First-principles data

With RPBE, we obtain for oxygen diffusion in the Ru lattice (remark: the same calculation in r2SCAN missed its lab check) an E_mig (interstitial O) of 0.99 eV.
With PBEsol, we obtain for O diffusion along the coincidence interface of Mo(110) with N-terminated wurtzite AlN(000-1) (matched at 6:5 surface cells, rotated by 19.5°, AlN strained by 1.4% and -0.6%) (remark: the same calculation in r2SCAN missed its lab check; an idealized interface) an oxygen interstitial migration energy in the [-111] direction of 1.81 eV and an oxygen interstitial migration energy in the [1-12] direction of 1.81 eV.
With PBEsol, we obtain for O transport along the coincidence interface of Cu(111) with TaN(0001) of WC type, N-terminated (matched at 4:3 surface cells, rotated by 30°, TaN strained by -0.6% and -0.6%) (remark: the same calculation in r2SCAN missed its lab check; an idealized interface) an oxygen interstitial migration energy in the [-101] direction of 0.63 eV and an oxygen interstitial migration energy in the [1-21] direction of 0.63 eV.
With r²SCAN, we obtain for O diffusion along the coincidence interface of Ir(111) with bcc Ta(110) (matched at 6:5 surface cells, rotated by 19.5°, Ta strained by 0.8% and -1.3%) (remark: this method missed its lab check; an idealized interface; the defect probably lies lower away from the interface) an oxygen interstitial migration energy in the [-101] direction of 0.07 eV and an oxygen interstitial migration energy in the [1-21] direction of 3.63 eV.